* silicon-doped ZrO₂ in the polar Pca2_1 phase, Si on 6.25% of cation sites, εxx = εyy = -3% referred to the polar phase's (001) plane, this phase's own lowest-energy orientation, one SQS realization, Zr₃₀Si₂O₆₄: HSE06 on r²SCAN+rVV10 geometries (remark: not checked against measurements) top of the occupied states relative to that of the polar orthorhombic Pca2_1 film, anion-aligned -0.09 eV, conduction band edge relative to that of the polar Pca21 film, with levels aligned at the anions -0.11 eV
* MoO(OH)(ads) on Mo(321): rev-vdW-DF2 shortest molybdenum-molybdenum bond from adsorbate to surface 2.48 Å, closest O(ads)–Mo(surf) contact 2.02 Å, longest Mo–O bond in the adsorbed species 2.06 Å, O–H bond length in the adsorbate 0.98 Å
* amorphous InGaZnO4, O atom (bonded to 1 In, 2 Ga and 1 Zn at 1.84 to 2.25 Å), defect-free, quenched sample 1: r²SCAN (remark: such values missed their lab check; a learned potential made the glass) C_Q(¹⁷O) -3.41 MHz, EFG tensor asymmetry 0.65
* gaseous ReO2(NH2), name: amidodioxorhenium: ωB97M-V//ωB97X-D3(BJ) (remark: not checked against measurements; spin-contaminated) E(neutral) − E(anion) at the anion's equilibrium geometry 2.36 eV
* pseudomorphic Co on Ru(0001): r²SCAN+rVV10 (remark: this method missed its lab check on wetting; the reference is hcp Co, though this method puts fcc lower) energy cost per film atom of growing monolayer 1 from strain-free bulk metal (negative when wetting is favoured) 0.04 eV, formation energy per atom of monolayer 2 relative to the unstrained bulk metal 0.11 eV, formation energy per atom of monolayer 3 relative to the unstrained bulk metal 0.18 eV, γ(1 ML/substrate) − γ(bare substrate), with μ_metal = E_bulk 0.10 J/m^2
* isolated neutral Ag–Cd atom pair, lowest state identified, atoms colliding head-on, vs. initial relative kinetic energy: scalar-relativistic Hartree-Fock (remark: not checked against measurements) minimum approach distance at an energy of 1000 eV 0.710 Å, minimum approach distance at an energy of 3000 eV 0.513 Å
* amorphous SiO2 with 4.1 OH per nm², reaction O-H* + MoCl5 → O-MoCl4* + HCl at a full inhibitor layer of (3-aminopropyl)triethoxysilane (bound by APTES + H* → SiC7H18NO2* + C2H6O; 1.4 per nm²), 1.45 nm² cell: r²SCAN+rVV10 (remark: not checked against measurements; one patch of a glass that a learned potential made; the separated products may be too high; the slab has a lower form) overall energy change of reaction from isolated reactants to isolated products 0.24 eV
* β-trisilicon tetranitride, Ti in an interstitial position (Tiᵢ), charge +1, spin 3/2, about S6 symmetry, nucleus: N with 3 Si at 1.71 to 1.73 Å, 4.46 Å from the atom with the most spin, mean of 6 alike: HSE principal component of A(¹⁴N) with the smallest absolute value 0.40 MHz, principal component of A(¹⁴N) with the second-largest magnitude 0.40 MHz, principal ¹⁴N hyperfine coupling constant of largest magnitude 0.69 MHz, core spin-polarisation contribution to the ¹⁴N Fermi contact term -0.03 MHz
* Lu₃Ir₂Ge₃ (space group Cmcm, #63), structure optimized with r2SCAN, axes chosen so that c > b > a: HSE ballistic conductance per unit area across the (001) plane 0.247 ×10¹⁵ S/m², ballistic conductance per unit area across the (100) plane 0.361 ×10¹⁵ S/m², ballistic conductance per unit area across the (010) plane 0.229 ×10¹⁵ S/m², ballistic conductance per unit area across the (110) plane 0.351 ×10¹⁵ S/m², ballistic conductance per unit area across the (101) plane 0.357 ×10¹⁵ S/m², ballistic conductance per unit area across the (011) plane 0.229 ×10¹⁵ S/m²
* pristine Ru(0001) compared to a-SiO₂ with a surface OH density of 4.1 per nm², initial uptake of MoCl5 after the inhibitor (dimethylamino)trimethylsilane (100 Pa; a layer with a one-molecule gap in each cell wherever it stays), precursor gas at 10 Pa: transition-state theory on rev-vdW-DF2//r²SCAN+rVV10 (no better than guessing on published processes) (remark: this method missed its lab check on sticking probabilities; first steps on ideal surfaces, not a film's selectivity; one patch of a glass that a learned potential made; the slab has a lower form; this approach missed its lab check on selectivity; uptake on Ru(0001) may be too high) log10 of the relative uptake rate on Ru(0001) versus SiO₂ at 250 °C 8.4
* (O₂)_i in amorphous In–Ga–Zn–O (In:Ga:Zn = 1:3:2), void-adjacent site where it sits as triplet O₂ in charge state 0, neither O bonded to a metal, EF at the CBM, relative to O₂ gas: DD-PBE0 (remark: a learned potential made the glass; not checked against measurements, and a related check on crystals missed; without dispersion; one site in one model) E^f (q = 0) 0.97 eV, E^f (q = -1) -0.11 eV, E^f (q = -2) -1.78 eV
* Cu₂O(100) model of the Cu native oxide, with 5.6 bridging OH sites per nm², reaction butanal → butanal* (bound by its C and its O), 1.43 nm² surface unit cell, gas-phase pressure of 10 Pa: transition-state theory on r²SCAN+rVV10 (remark: this method missed its lab check on sticking probabilities) Arrhenius Ea of the reaction from the adsorbed state at 250 °C 0.77 eV, log10(A / s⁻¹) for the reaction from the adsorbed state at 250 °C 11.7, log10 of the rate constant from the adsorbed state in s⁻¹ at 250 °C 4.4, common logarithm of the rate coefficient for the reverse process (per second) at 250 °C 4.5, log10 of forward reaction events per site per second at 250 °C, disregarding the reverse reaction -1.9
* amorphous Al₂O₃ with 7.2 OH/nm², reaction OH* + phenol → OPh* + H2O, 1.11 nm² surface unit cell, gas-phase pressure of 10 Pa: transition-state theory on rev-vdW-DF2//r²SCAN+rVV10 (remark: this method missed its lab check on sticking probabilities; includes a surface proton's move; one patch of a glass that a learned potential made; the slab has a lower form) Arrhenius Ea of the reaction from the adsorbed state at 250 °C 0.74 eV, log10 of the rate constant from the adsorbed state in s⁻¹ at 250 °C 5.4
* Zr-doped anatase TiO₂ (1 Zr replacing Ti per 16 f.u.), stress-free, space group P-4m2, the ideal anatase cell's axes a ≤ b, single domain at 0 K and fixed strain: GGA-PBEsol (remark: the same calculation in r2SCAN+rVV10 missed its lab check) dielectric constant along b between fields of ±1 MV/cm 69.1, change in polarization along b on applying 1 MV/cm 6.03 μC/cm², stored energy density ∫E dP from 0 to 1 MV/cm along b 2.97 J/cm³
* sinoite (disilicon dinitride oxide), Na in an interstitial position (Naᵢ): r²SCAN net atomic charge of Na from Bader analysis, defect charge state +1 0.87 e
* the gas-phase dissociative ionization e⁻ + (CF3)2CO → CF3CO⁺ + CF3 + 2 e⁻, parent molecule: hexafluoroacetone: B2GP-PLYP-D3(BJ)//ωB97X-D3(BJ) (remark: this method's mean absolute error is over its lab check's limit) thermodynamic energy threshold E_thr at 0 K 11.96 eV